Task: estimate the LDA result for Al2InN3 (Pmn21, no. 31) (remark: doubtful: it includes the strain energy of another functional's geometry).
Answer: formation enthalpy -1.32 eV per atom